First-principles data

Ag$_2$CdSnSe$_4$ (I-42m), P replacing Se, 1 out of 20 / HSE06 (remark: doubtful) / calculated widest gap near the Fermi level: 0.644 eV / calculated gap between filled and empty levels: 0.644 eV
calcium metagermanate (C2/c) / GW (G₀W₀@PBE) / calculated widest gap near the Fermi level: 5.350 eV / calculated gap between filled and empty levels: 5.350 eV
CaCoF$_4$ (I4$_1$/a) / PBEsol / volume: 12.5 Å³ per atom
barium chromate(001) (Cmcm), thickness t = 15.9 Å / TASK / electron affinity: 4.02 eV